crystal; case; method; remark; stable charge state q for any E_F in the a-InGaZn₄O₇ gap [e]
oxygen vacancy near the a-HfO₂/a-InGaZn₄O₇ interface; 5.1 Å into the amorphous InGaZn4O7 from interface 2, at a site bonded to 2 Ga + 2 Zn; HSE06; "one site in one model; shallow levels aren't counted; the defect moves or rebonds away from this site; a lower structure may be missing"; 2